Simulation summary

We ran HSE06 on ScGe (space group Cmcm) (+0.8% biaxial strain in the (001) plane) and found that its lowest zone-center optical phonon frequency (negative if imaginary) is 113.0 cm-1.
When BaCdPb (space group P63/mmc) is calculated with WC (remark: doubtful: it relaxed to a cell whose proportions differ from the given one's by over 8%), the lowest zone-center optical phonon frequency (negative if imaginary) is -55.47 cm-1.
When Hf2PtSi2 (space group Immm) is calculated with r2SCAN, the lowest zone-center optical phonon frequency (negative if imaginary) is 106.8 cm-1.
We ran HSE06 on tetragonal AgCd2InS4 (space group I-42m) ((001)-plane biaxial strain: -4.5%) and found that its lowest zone-center optical phonon frequency (negative if imaginary) is 43.58 cm-1.
When monoclinic CaMo2O5 (space group P21/m) ((100)-plane biaxial strain: +3%) is calculated with r2SCAN, the lowest zone-center optical phonon frequency (negative if imaginary) is -86.44 cm-1.
We ran r2SCAN on monoclinic InAu2Bi (space group Pm) (2 GPa) and found that its lowest zone-center optical phonon frequency (negative if imaginary) is 27.19 cm-1.
When CoPt2Al4 (space group R-3m) (+2.4% biaxial strain in the (0001) plane, other dimensions held) is calculated with PBEsol, the lowest zone-center optical phonon frequency (negative if imaginary) is 70.98 cm-1.
When MgCd3O4 (space group P-43m) (-0.75% uniaxial strain along [110]) is calculated with HSE06, the lowest zone-center optical phonon frequency (negative if imaginary) is 86.03 cm-1.
We ran r2SCAN on orthorhombic InGa2AlAs4 (space group Amm2) (-3% [100] uniaxial strain) and found that its lowest zone-center optical phonon frequency (negative if imaginary) is 47.73 cm-1.
We ran MACE-MPA-0+D3(BJ) (machine-learned potential) on CdZn4S2Te3 (space group R3m) (+1.6% biaxial strain in the (10-10) plane, other dimensions held) and found that its lowest zone-center optical phonon frequency (negative if imaginary) is 27.51 cm-1.
We ran r2SCAN on rhombohedral ZnS (space group R3m) (keeping the ZnSe lattice) and found that its lowest zone-center optical phonon frequency (negative if imaginary) is 43.57 cm-1, its average high-frequency dielectric constant is 5.497 and its mean long-wavelength refractive index is 2.345. Experiment gives unstrained ZnS (zinc blende, F-43m) an electronic permittivity of 5.1. Experiment gives unstrained ZnS (zincblende, F-43m) a refractive index of 2.37 (average index).
When cubic HfPtNiZn (space group F-43m) ((111)-plane biaxial strain: +2%) is calculated with r2SCAN, the lowest zone-center optical phonon frequency (negative if imaginary) is 90.09 cm-1.
We ran r2SCAN+D3(BJ)-ATM on rhombohedral Ca2CdWO6 (space group R3) and found that its lowest zone-center optical phonon frequency (negative if imaginary) is 126.7 cm-1, its average high-frequency dielectric constant is 4.298, its mean long-wavelength refractive index is 2.073 and its birefringence Δn (ne − no) is -0.034.
When Cs2Au2HfSe3S (space group P1) is calculated with PET-OMAD-S (machine-learned potential), the lowest zone-center optical phonon frequency (negative if imaginary) is 28.99 cm-1.
When Si3Se4 (space group C2/m) is calculated with r2SCAN, the lowest zone-center optical phonon frequency (negative if imaginary) is 67.62 cm-1.
When LuTaS4 (space group C2/c) (+1.5% uniaxial strain along [001]) is calculated with HSE12+SOC, the lowest zone-center optical phonon frequency (negative if imaginary) is 70.11 cm-1.